With r2SCAN meta-GGA, we obtain for PtBeBr6 in P-1 a calculated density of 4.69 g/cm3, an E_compound − E_competing phases of 20 meV atom⁻¹ and an E_coh of 2.81 eV atom⁻¹. Calculations on NiBaC2 in P4/nmm with r2SCAN meta-GGA yield a calculated density of 4.35 g/cm3, an E_compound − E_competing phases of 29 meV atom⁻¹ and an E_coh of 5.61 eV atom⁻¹. With r2SCAN+rVV10, we obtain for beta-K2Te2 a magnetic moment per atom of 0.0 μ_B/atom. With r2SCAN+rVV10, we obtain for the (11-1) surface of CsRb(SH)(SeH) in Pm a surface energy σ of 0.2 J/m^2.